## Na2MgRhO4 [P2/m]
r²SCAN results
interband part of Im ε(ω) at a photon energy of 3 eV: 1.5
interband part of Im ε(ω) at a photon energy of 5 eV: 6.9

## tetragonal In4SbSe3 [I4/mmm]
r2SCAN+rVV10 results
interband part of Im ε(ω) at a photon energy of 0.5 eV: 33
interband part of Im ε(ω) at a photon energy of 0.75 eV: 7.8
interband part of Im ε(ω) at a photon energy of 1 eV: 5.3
interband part of Im ε(ω) at a photon energy of 1.25 eV: 6.2
interband part of Im ε(ω) at a photon energy of 1.5 eV: 7.9
interband part of Im ε(ω) at a photon energy of 2 eV: 9.7